DFT results

ferroelectric NbLiO3, Rh_Nb; DD-RSH-CAM; zero-phonon line for electron capture in charge state -1: 3.43 eV; relaxation energy E_rel (electron capture, initial charge -1): 1.09 eV; mean phonon energy of the q → q − 1 electron-capture transition with q = -1: 90 meV; lower bound to the Huang-Rhys S factor for electron capture at a centre in charge state -1: 12.1; classical CC-diagram barrier to nonradiative electron trapping by a defect of charge -1: 1.24 eV; luminescence peak if a centre of charge -1 captures an electron radiatively: 2.33 eV
GaAlSb2 in P-4m2, Br on Sb's site, an ordered alloy; r2SCAN+rVV10 with HSE06 band edges (remark: a charge may not be stable); zero-phonon line (ZPL) for hole capture at q = +1: 0.78 eV; Franck–Condon shift for hole capture at charge +1: 0.33 eV; average vibrational quantum for hole capture by a center of charge +1: 17 meV; lower bound on the HR factor for hole capture at charge +1: 19.4; classical hole capture barrier from the configuration coordinate diagram (initial charge +1): 0.16 eV; 300 K emission peak width (FWHM) for capture of a VBM hole by the +1 charge state: 0.31 eV
ordered Mg0.125Zn0.875Se in F-43m, No. 216, C_Zn, ordered alloy, 24g site, 4 Se neighbours at a mean 2.46 Å; r2SCAN with HSE06 band edges; zero-phonon line (ZPL) for hole capture at q = 0: 1.29 eV; Franck–Condon shift for hole capture at charge 0: 0.58 eV; average vibrational quantum for hole capture by a center of charge 0: 19 meV; lower bound on the HR factor for hole capture at charge 0: 29.8; classical hole capture barrier from the configuration coordinate diagram (initial charge 0): 0.22 eV; 300 K emission peak width (FWHM) for capture of a VBM hole by the 0 charge state: 0.42 eV
zircon (ZrSiO4), Ti_Si; r2SCAN with HSE06 band edges (remark: this method missed its lab check on levels); zero-phonon line (ZPL) for hole capture at q = -1: 5.57 eV; Franck–Condon shift for hole capture at charge -1: 0.83 eV; average vibrational quantum for hole capture by a center of charge -1: 97 meV; lower bound on the HR factor for hole capture at charge -1: 8.6; classical hole capture barrier from the configuration coordinate diagram (initial charge -1): 6.72 eV; 300 K emission peak width (FWHM) for capture of a VBM hole by the -1 charge state: 0.69 eV
Ta3N5 in Cmcm, No. 63, Pd_i; HSE (remark: a lower state may be missing; a charge may not be stable; this method missed its lab check on levels); zero-phonon line (ZPL) for hole capture at q = +1: 1.33 eV; Franck–Condon shift for hole capture at charge +1: 0.83 eV; average vibrational quantum for hole capture by a center of charge +1: 48 meV; lower bound on the HR factor for hole capture at charge +1: 17.2; classical hole capture barrier from the configuration coordinate diagram (initial charge +1): 0.08 eV
ordered Ga0.875Al0.125As in F-43m, No. 216, Zr_Ga, ordered alloy, 24g site, 4 As neighbours at a mean 2.46 Å; DD-RSH-CAM (remark: this method missed its lab check on levels); zero-phonon line (ZPL) for hole capture at q = 0: 1.14 eV; Franck–Condon shift for hole capture at charge 0: 0.09 eV; peak emission energy E_em for hole capture at charge 0 (if radiative): 1.05 eV; 300 K emission peak width (FWHM) for capture of a VBM hole by the 0 charge state: 0.16 eV
Al2MgO4 spinel in Fd-3m, No. 227, Ta_i; r2SCAN with HSE06 band edges (remark: a lower state may be missing; an unsure finite-size correction); zero-phonon line (ZPL) for hole capture at q = +3: 3.65 eV; Franck–Condon shift for hole capture at charge +3: 1.34 eV; average vibrational quantum for hole capture by a center of charge +3: 91 meV; lower bound on the HR factor for hole capture at charge +3: 14.8; classical hole capture barrier from the configuration coordinate diagram (initial charge +3): 0.99 eV; 300 K emission peak width (FWHM) for capture of a VBM hole by the +3 charge state: 0.85 eV
Aurivillius-phase Ta2Bi2SrO9 in Cmc21, No. 36, W_Sr; HSE; zero-phonon line (ZPL) for hole capture at q = +3: 2.53 eV; Franck–Condon shift for hole capture at charge +3: 1.17 eV; average vibrational quantum for hole capture by a center of charge +3: 64 meV; classical hole capture barrier from the configuration coordinate diagram (initial charge +3): 0.40 eV; peak emission energy E_em for hole capture at charge +3 (if radiative): 1.36 eV; 300 K emission peak width (FWHM) for capture of a VBM hole by the +3 charge state: 0.70 eV